* low-density a-InGaZnO$_{4}$ (ρ = 5.24 g/cm³), In atom (bonded to 6 O; 3.26 Å from the defect) at an O vacancy (charge +2; the missing O was bonded to 2 Ga and 1 Zn; nearest metals Zn at 2.3 Å, Ga at 2.5 Å, Ga at 2.7 Å, In at 3.3 Å and Ga at 3.8 Å): DFT-r2SCAN (remark: such values missed their lab check, which had only other elements; a learned potential made the glass; includes a lasting rearrangement of the glass) ¹¹⁵In quadrupole coupling C_Q (eQV_zz/h) -322 MHz, η$_{Q}$ 0.49